Computed values

| compound | case | functional | remark | stable charge state at the VBM of 4H-SiC [e] | q(EF = EC), 4H-SiC [e] |
|---|---|---|---|---|---|
| substitutional N on the Si site near the interface of nitrided SiO2 on 4H-SiC(11-20) | 2.3 Å into the 4H-SiC from interface 1 | TASK | one site in one model; shallow levels aren't counted; includes a wider rearrangement of the stack | 1 | 0.00 |